1. amorphous In74Sn26 oxide: r2SCAN+rVV10 (remark: a learned potential made the glass) mean Born charge (In) 3.30 e, mean Born charge (O) -2.13 e, mean Born charge (Sn) 3.97 e
2. glassy SiBN:H (10 at.% Si, 20 at.% B, 30 at.% N and 40 at.% H, 2.261 g/cc): r2SCAN+rVV10 (remark: a learned potential made the glass) mean Born charge (B) 1.72 e, mean Born charge (H) -0.08 e, mean Born charge (N) -2.00 e, mean Born charge (Si) 2.88 e
3. amorphous Hf83Lu12Al5 oxynitride with 50% N: r2SCAN+rVV10 (remark: a learned potential made the glass) mean Born charge (Al) 2.82 e, mean Born charge (Hf) 4.80 e, mean Born charge (Lu) 3.74 e, mean Born charge (N) -3.30 e, mean Born charge (O) -2.70 e
4. glassy Ta26.3Y3.2O70.5: r2SCAN+rVV10 (remark: a learned potential made the glass) mean Born charge (O) -2.48 e, mean Born charge (Ta) 6.15 e, mean Born charge (Y) 4.18 e
5. amorphous Zr64Al17Hf14La5 oxynitride with 38% N: r2SCAN+rVV10 (remark: a learned potential made the glass) mean Born charge (Al) 2.89 e, mean Born charge (Hf) 4.80 e, mean Born charge (La) 4.35 e, mean Born charge (N) -3.20 e, mean Born charge (O) -2.65 e, mean Born charge (Zr) 4.94 e
6. amorphous Sn76Zn13Ge11 oxide: r2SCAN+rVV10 (remark: a learned potential made the glass) mean Born charge (Ge) 3.73 e, mean Born charge (O) -2.05 e, mean Born charge (Sn) 4.12 e, mean Born charge (Zn) 2.30 e
7. glassy AsSbSe (atomic ratio As:Sb:Se = 25:14:61): r2SCAN+rVV10 (remark: a learned potential made the glass) mean Born charge (As) 1.77 e, mean Born charge (Sb) 2.86 e, mean Born charge (Se) -1.39 e
8. glassy AsTeSe (atomic ratio As:Te:Se = 26:28:46): r2SCAN+rVV10 (remark: a learned potential made the glass) mean Born charge (As) 1.93 e, mean Born charge (Se) -1.27 e, mean Born charge (Te) 0.33 e
9. amorphous Si52B24P17Zn7 oxide: r2SCAN+rVV10 (remark: a learned potential made the glass) mean Born charge (B) 2.29 e, mean Born charge (O) -1.57 e, mean Born charge (P) 3.45 e, mean Born charge (Si) 3.28 e, mean Born charge (Zn) 1.96 e
10. glassy BN:H (67 at.% B, 9 at.% N and 24 at.% H, 1.426 g/cc): r2SCAN+rVV10 (remark: a learned potential made the glass) mean Born charge (B) 0.32 e, mean Born charge (H) -0.13 e, mean Born charge (N) -1.97 e
11. glassy GeAsTeSe (atomic ratio Ge:As:Te:Se = 15:20:20:45): r2SCAN+rVV10 (remark: a learned potential made the glass) mean Born charge (As) 1.35 e, mean Born charge (Ge) 2.46 e, mean Born charge (Se) -1.31 e, mean Born charge (Te) -0.25 e
12. amorphous In54Sn46 oxide: r2SCAN+rVV10 (remark: a learned potential made the glass) mean Born charge (In) 3.35 e, mean Born charge (O) -2.12 e, mean Born charge (Sn) 4.03 e
13. glassy Ta16Si8.6Hf6.1O69.3: r2SCAN+rVV10 (remark: a learned potential made the glass) mean Born charge (Hf) 5.06 e, mean Born charge (O) -2.22 e, mean Born charge (Si) 3.83 e, mean Born charge (Ta) 5.69 e
14. amorphous Bi53Pb33Ta14 oxide: r2SCAN+rVV10 (remark: a learned potential made the glass) mean Born charge (Bi) 3.81 e, mean Born charge (O) -2.56 e, mean Born charge (Pb) 2.94 e, mean Born charge (Ta) 5.46 e
15. glassy In29.1Zn13.7O57.3: r2SCAN+rVV10 (remark: a learned potential made the glass) mean Born charge (In) 3.22 e, mean Born charge (O) -2.15 e, mean Born charge (Zn) 2.15 e
16. glassy Ga11.3Si9.9W7Zn7O64.8: r2SCAN+rVV10 (remark: a learned potential made the glass) mean Born charge (Ga) 3.03 e, mean Born charge (O) -1.80 e, mean Born charge (Si) 3.37 e, mean Born charge (W) 4.79 e, mean Born charge (Zn) 2.19 e